DFT results

At the DD-RSH-CAM level, an Ir_{Al} center in Ga3AlP4 in P-43m (alloy with an ordered atomic arrangement) shows a nearest-neighbour distance d_NN of Ir (neighbour: P), charge -1 of 2.31 Å, an off-centre displacement of the Ir atom at charge -1 of 0.01 Å, a nearest-neighbour distance d_NN of Ir (neighbour: P), charge -2 of 2.28 Å and an off-centre displacement of the Ir atom at charge -2 of 0.19 Å.